DFT results

the gas-phase ligand exchange Sn(N(CH3)2)4 + Si2H6 → SnH(N(CH3)2)3 + CH3N(CH3)SiH2SiH3
functional: ωB97X-D3(BJ)
Sn–H internuclear separation for the new bond in the first-listed product: 1.71 Å
Mayer bond order of the first product's new tin–hydrogen bond: 0.94
Hirshfeld partial charge on the Sn atom of the first product: 0.60 e
Si–N internuclear separation for the new bond in the second-listed product: 1.72 Å
Si-N Mayer BO (bond formed, product 2): 1.12
partial atomic charge (Hirshfeld) of the reaction-center Si in product 2: 0.26 e